Task: estimate the DFT-HSE06 result for tellurium pentoxide (Te2O5) (space group P21).
Answer: valence band complexity factor Nv*K* from HSE06 1.7, smallest principal hole effective mass (HSE06) 1.99 mₑ, largest principal hole effective mass (HSE06) 8.25 mₑ, minimum same-k energy spacing between the topmost valence band and the next near the valence band maximum in HSE06 0.47 eV, assured hole Fermi surface complexity factor (HSE06) 1.7 and assured DOS mass md* for holes from HSE06 4.76 mₑ

Q: What does r2SCAN+rVV10 give for the Td-MoTe2/ML GaS contact?
A: The unrelaxed separation energy per unit area is 0.256 J m⁻², the interfacial spacing is 3.27 Å, the work function Φ of the contact is 4.80 eV and the VL shift on addition of the two-dimensional layer is -0.0468 eV.

Task: estimate the r2SCAN+rVV10 result for Fm-3m RbF(100) on top of I-42d CuInSe2(110).
Answer: ideal work of separation (W_sep) 0.327 J m⁻², shortest film–substrate distance 2.09 Å and interface dipole potential step ΔV -1.62 eV

Task: estimate the r2SCAN+rVV10 result for Pm-3m NbRh3(111) on Fm-3m Rh(111).
Answer: ideal work of separation (W_sep) 5.46 J m⁻², shortest film–substrate distance 2.68 Å and junction contact potential -0.0652 eV

Q: What does r2SCAN+rVV10 give for Fd-3m Ge(110) on top of Pnma Sr3SiO(100)?
A: The ideal work of separation (W_sep) is 1.69 J m⁻², the shortest film–substrate distance is 2.28 Å and the interface dipole potential step ΔV is 2.59 eV.

Task: estimate the r2SCAN+rVV10 with HSE06 band edges result for Ir(111)/HfO2(111) (baddeleyite type).
Answer: n-type Schottky barrier height 2.39 eV

Q: What does r2SCAN+rVV10 give for Fm-3m Al(110) on R-3m NaInS2(10-14)?
A: The shortest film–substrate distance is 2.32 Å and the interface dipole potential step ΔV is 0.800 eV.

Q: What does r2SCAN+rVV10 give for Fm-3m Al(110) on top of Fdd2 Ba3P4(010)?
A: The shortest film–substrate distance is 2.40 Å and the interface dipole potential step ΔV is 1.36 eV.